Computed values

crystal & system & functional & remark & result \\
\hline
Ni(CH2CHCH2)Cp adsorbed on Ni-terminated δ-Ni2Si(100) (axes b < a < c) precovered with 22.9 Ni per nm² & 1.05 nm² cell & r2SCAN+rVV10//rev-vdW-DF2 & the same calculation in rev-vdW-DF2 missed its lab check on clean surfaces & formation energy with respect to gas-phase allyl(cyclopentadienyl)nickel -4.05 eV; E$_{ads}$ − E$_{ads}$(clean surface), positive if weaker -0.48 eV \\
interstitial H near the GeO$_2$/Ge(110) interface & 2.4 Å into Ge from interface 2, q=+1 bonding 2 Ge, q=-1 bonding 1 Ge, E$_F$ at VBM(Ge), H$_2$ molecule reservoir & HSE & one site in one model; not checked against measurements & formation energy (q = +1) 1.03 eV; formation energy (q = 0) 1.78 eV; formation energy (q = -1) 1.90 eV \\
H adatom on Rh(100) & - & optB88-vdW//rev-vdW-DF2 & the same calculation in rev-vdW-DF2 missed its lab check & H$_2$(g)-referenced formation energy -0.48 eV \\
Ir(CF$_3$C(O)CC(CF$_3$)O)(CO)$_2$ surface species on the (100) facet of Ir & - & RPBE//rev-vdW-DF2 & the same calculation in rev-vdW-DF2 missed its lab check & formation energy relative to Ir(s), CH$_4$(g), H$_2$O(g), HF(g) and H$_2$(g) 14.83 eV \\
surface-bound PH$_2$ on aluminum-terminated Ni$_2$Al$_3$(10$\bar{1}$1) & - & optB88-vdW//rev-vdW-DF2 & the same calculation in rev-vdW-DF2 missed its lab check & formation energy referenced to gas-phase PH$_3$ and H$_2$ -1.46 eV \\
Zn_Hf near the a-HfO$_2$/a-InGa$_3$Zn$_2$O$_8$ interface & 5.6 Å deep into the amorphous HfO$_2$ from interface 2, 7-fold coordinated by O, Fermi level at a-InGa$_3$Zn$_2$O$_8$ VBM, hcp Zn and hcp Hf as references & HSE & one site in one model; includes a wider rearrangement of the stack; a hybrid's energy for a metal is a doubtful reference; not checked against measurements & formation energy (q = -2) 11.74 eV \\
oxygen vacancy (V_O) in the vicinity of the β-Ga$_2$O$_3$($\bar{2}$01)/amorphous SiO$_2$ interface & 3.0 Å into the β-Ga2O3 from interface 2, at a site bonded to 4 Ga, Fermi level at the VBM of β-Ga2O3, against O2 molecules & HSE & one site in one model; not checked against measurements & formation energy (q = +1) 2.26 eV; formation energy (q = 0) 4.93 eV; formation energy (q = -1) 9.32 eV \\
interstitial O in amorphous InGaZnO4 of low density (5.53 g/cm³) & at a site where it rests at charge 0 as a peroxide ion, with O bonded to Zn at 2.06 Å, Ga at 2.28 Å, In at 2.38 Å, and O bonded to Zn at 2.01 Å, In at 2.19 Å, Fermi level at the conduction band minimum, against ½O2 & HSE & a learned potential made the glass; not checked against measurements, and a related check on crystals missed; one site in one model & defect formation energy, q = 0 0.78 eV; defect formation energy, q = -2 -0.96 eV \\
cobalt–CH$_3$N(CH$_2$)CH$_2$CH$_2$N(CH$_3$)CH$_3$ fragment on the Co/Si-terminated CoSi$_2$(110) surface & - & rev-vdW-DF2 & this method missed its lab check & formation energy relative to Co(s), CH$_4$(g), NH$_3$(g) and H$_2$(g) 3.86 eV \\
N* on Mo(321) with 12.6 pre-adsorbed NH* per nm² & supercell area of 1.11 nm² & RPBE//rev-vdW-DF2 & the same calculation in rev-vdW-DF2 missed its lab check on clean surfaces & formation energy referenced to gas-phase NH$_3$ and H$_2$ -0.21 eV; E$_{ads}$ − E$_{ads}$(clean surface), positive if weaker 0.29 eV \\
interstitial carbon close to the interface of Al$_2$O$_3$ with the (0001) face of 4H-SiC & 0.7 Å into the amorphous Al2O3 from interface 1, the Si face, (0001), of 4H-SiC against Al2O3, bonded to 1 C + 3 Si at charge +2, bonded to 4 Si at charge -2, Fermi level at the VBM of 4H-SiC, against graphite & HISS & one site in one model; includes a wider rearrangement of the stack; the defect moves or rebonds away from this site; not converged with the cell's size; not checked against measurements & formation energy (q = -1) 7.29 eV; formation energy (q = -2) 8.66 eV \\
Mg_Al near the a-Al$_2$O$_3$/a-InGa$_3$Zn$_2$O$_8$ interface & 0.0 Å into the amorphous InGa3Zn2O8 from interface 1, at a site bonded to 5 O, Fermi level at the VBM of amorphous InGa3Zn2O8, against hcp Mg and fcc Al & HSE & one site in one model; a hybrid's energy for a metal is a doubtful reference; not checked against measurements & formation energy (q = +1) 2.97 eV; formation energy (q = 0) 4.10 eV; formation energy (q = -1) 4.85 eV \\